DFT results

At the r2SCAN meta-GGA level, Ag2 Ba1 Mg1 (Pmmn, #59) shows a product of resistivity and electron mean free path along the least favourable axis of 51.3 ×10⁻¹⁶ Ω m².
According to r2SCAN meta-GGA, In1 Mg12 Sn3 (P4/mmm, #123) has a product of resistivity and electron mean free path along the least favourable axis of 14.9 ×10⁻¹⁶ Ω m².